[G₀W₀@r2SCAN] schiavinatoite (NbBO4): complexity factor of the electrons by G0W0 = 3.1, electron mass by G0W0, in the lightest direction = 4.29 mₑ, electron mass by G0W0, in the heaviest direction = 5.43 mₑ, assured complexity factor of the electrons by G0W0 = 3.1, assured density-of-states mass of the electrons by G0W0 = 8.65 mₑ
[r2SCAN+DMFT at 600 K with a fixed double counting, paramagnetic, from the conductivity under 0.5 eV] hexagonal MnScSi (P-62m, No. 189): plasma energy of the conductivity under 0.5 eV by DMFT = 3.20 eV
[Boltzmann equation in r2SCAN] monoclinic CdCu2SiSe3S (Cm, No. 8): share of the lattice thermal conductivity that is tunnelling between modes at 300 K by the Boltzmann equation in r2SCAN = 3.20 %, ratio of the best direction's lattice thermal conductivity to the worst's at 300 K by the Boltzmann equation in r2SCAN = 1.20, lattice thermal conductivity in its worst direction at 300 K by the Boltzmann equation in r2SCAN = 2.92 W/(m K), mean width of the phonons, as a share of their frequency, at 300 K by the Boltzmann equation in r2SCAN = 3.45 %, mean lattice thermal conductivity in r2SCAN at 300 K = 3.23 W/(m K)
[r2SCAN+rVV10] Hf2Si (I4/mcm), (312) surface: work function = 3.89 eV
[perturbation theory (r2SCAN)] monoclinic GaBiS3 (P2_1/m, No. 11): electronic permittivity, as AMSET was given it = 6.9
[r2SCAN+rVV10] orthorhombic Lu2BaTe4 (Pnma, No. 62): shear modulus = 26 GPa, Young's modulus = 65 GPa
[r2SCAN+rVV10] chalcopyrite cadmium tin arsenide, (110) slab: ionization energy = 5.18 eV
[Meep, on r2SCAN] Nb4GaC2 (Cmcm): wire-grid extinction ratio at 365 nm = 36.1 dB, wire-grid transmittance at 365 nm = 64 %